{"formula": "Cs2AgMoCl6", "sg": "Fm-3m", "xc": "r²SCAN+U+rVV10", "volume [Å³ per atom]": 27.6}